First-principles data

Compound & Case & Method & Remark & Result \\
\hline
amorphous SiO$_2$ with a methylated surface, used as a model of SiOCH, having 2.8 Si-CH$_3$ and 1.4 OH per square nanometer & pyrrole adsorbed, 1.45 nm² cell & transition-state theory on HSE06-D3(BJ)//r²SCAN+rVV10 & not checked against measurements; one patch of a glass that a learned potential made; the slab may have a lower form & Arrhenius parameter E$_a$ of molecular desorption at 250 °C 0.63 eV; common logarithm of k$_{des}$ in s⁻¹ for the molecularly adsorbed species leaving intact at 150 °C 8.6; common logarithm of k$_{des}$ in s⁻¹ for the molecularly adsorbed species leaving intact at 250 °C 10.1; common logarithm of k$_{des}$ in s⁻¹ for the molecularly adsorbed species leaving intact at 350 °C 11.0; common logarithm of k$_{des}$ in s⁻¹ for the molecularly adsorbed species leaving intact at 450 °C 11.7 \\
amorphous Si3N4 with 4.3 NH2 and 4.3 NH per nm² & bis(ethylcyclopentadienyl)ruthenium adsorbed on a full inhibitor layer of pivalic acid (bound by tBuCOOH + NH2* → C5H9O2* + NH3; 3.4 per nm²), less one molecule per cell,, 1.16 nm² cell & transition-state theory on ωB97M-V//r²SCAN+rVV10 & not checked against measurements; one patch of a glass that a learned potential made; the slab has a lower form; with estimated vibrations & Arrhenius parameter E$_a$ of molecular desorption at 250 °C 0.90 eV; common logarithm of k$_{des}$ in s⁻¹ for the molecularly adsorbed species leaving intact at 150 °C 7.4; common logarithm of k$_{des}$ in s⁻¹ for the molecularly adsorbed species leaving intact at 250 °C 9.5; common logarithm of k$_{des}$ in s⁻¹ for the molecularly adsorbed species leaving intact at 350 °C 10.9 \\
clean ruthenium (0001) surface & MoO2Cl2 adsorbed on a full inhibitor layer of aniline (bound by aniline → C6H6N* + ½ H2; 1.9 per nm²), less one molecule per cell,, 1.57 nm² cell & transition-state theory on rev-vdW-DF2//r²SCAN+rVV10 & not checked against measurements; with estimated vibrations & Arrhenius parameter E$_a$ of molecular desorption at 400 °C 2.49 eV; common logarithm of k$_{des}$ in s⁻¹ for the molecularly adsorbed species leaving intact at 250 °C -6.6; common logarithm of k$_{des}$ in s⁻¹ for the molecularly adsorbed species leaving intact at 400 °C -1.2; common logarithm of k$_{des}$ in s⁻¹ for the molecularly adsorbed species leaving intact at 550 °C 2.2 \\